formula  functional  electronic DOS in a window of about ±0.4 eV centered on the Fermi energy [states/eV per atom]
B1 scandium monophosphide  PBE  0.137